Computed values

formula	space group	method	result
Ag2Pb3Se4	R-3m	r2SCAN+rVV10	calculated gap's slope with the logarithm of the volume 1.25 eV; gap's slope with pressure -21.4 meV per GPa; calculated least direct gap's slope with the logarithm of the volume 1.00 eV
AgTcO4	I-42m	r2SCAN+rVV10	calculated gap's slope with the logarithm of the volume 2.96 eV; gap's slope with pressure -72.6 meV per GPa; calculated least direct gap's slope with the logarithm of the volume 2.96 eV
Ge<sub>2</sub>RuI<sub>6</sub>	C2/m	r2SCAN+rVV10	calculated gap's slope with the logarithm of the volume 0.28 eV; gap's slope with pressure -17.2 meV per GPa; calculated least direct gap's slope with the logarithm of the volume -1.09 eV
Mg(N<sub>3</sub>)<sub>2</sub>	Ama2	r2SCAN	calculated gap's slope with the logarithm of the volume 0.18 eV; gap's slope with pressure -217.2 meV per GPa; calculated least direct gap's slope with the logarithm of the volume 0.22 eV
Ag<sub>2</sub>AcBS<sub>4</sub>	I-42m	r2SCAN	calculated gap's slope with the logarithm of the volume 2.22 eV; gap's slope with pressure -29.6 meV per GPa; calculated least direct gap's slope with the logarithm of the volume 2.22 eV
Sb<sub>2</sub>O<sub>3</sub>	P2<sub>1</sub>	r2SCAN+rVV10	calculated gap's slope with the logarithm of the volume 2.79 eV; gap's slope with pressure -124.7 meV per GPa; calculated least direct gap's slope with the logarithm of the volume 3.16 eV
cubic perovskite KNiF<sub>3</sub>	-	r2SCAN	calculated gap's slope with the logarithm of the volume -0.90 eV; gap's slope with pressure 10.4 meV per GPa; calculated least direct gap's slope with the logarithm of the volume -1.12 eV; growth of the moments for 1% more volume 0.09 %
demicheleite-(I) (BiSI)	-	r2SCAN+rVV10	calculated gap's slope with the logarithm of the volume 1.06 eV; gap's slope with pressure -50.6 meV per GPa; calculated least direct gap's slope with the logarithm of the volume 1.02 eV
caesium hydrogen sulphate (CsHSO₄)	P2₁	r2SCAN+rVV10	calculated gap's slope with the logarithm of the volume -4.67 eV; gap's slope with pressure 218.8 meV per GPa; calculated least direct gap's slope with the logarithm of the volume -4.67 eV
Ba<sub>4</sub>NBr<sub>4</sub>F	I222	r2SCAN	calculated gap's slope with the logarithm of the volume 3.87 eV; gap's slope with pressure -152.8 meV per GPa; calculated least direct gap's slope with the logarithm of the volume 3.49 eV
Mg(SO<sub>3</sub>F)<sub>2</sub>·2H<sub>2</sub>O	P-1	r2SCAN+rVV10	calculated gap's slope with the logarithm of the volume -1.20 eV; gap's slope with pressure 80.8 meV per GPa; calculated least direct gap's slope with the logarithm of the volume -1.22 eV
PdB<sub>2</sub>S<sub>4</sub>	I4/m	r2SCAN+rVV10	calculated gap's slope with the logarithm of the volume 0.22 eV; gap's slope with pressure -4.3 meV per GPa; calculated least direct gap's slope with the logarithm of the volume -0.24 eV
Li<sub>3</sub>Tl<sub>3</sub>Br<sub>10</sub>	P-1	r2SCAN+rVV10	calculated gap's slope with the logarithm of the volume 0.84 eV; gap's slope with pressure -43.3 meV per GPa; calculated least direct gap's slope with the logarithm of the volume 0.36 eV
PdGeS	Pca2<sub>1</sub>	r2SCAN+rVV10	calculated gap's slope with the logarithm of the volume -3.01 eV; gap's slope with pressure 24.2 meV per GPa; calculated least direct gap's slope with the logarithm of the volume -4.13 eV